DFT results

[RPBE on r2SCAN geometries] TiSi [Pnma, #62], vacancy-mediated migration of Co, on Ti's site, paired with a vacancy of Ti, axes b < c < a (remark: not checked against measurements): solute–vacancy binding enthalpy at 0 K (positive when the pair is bound) = 0.38 eV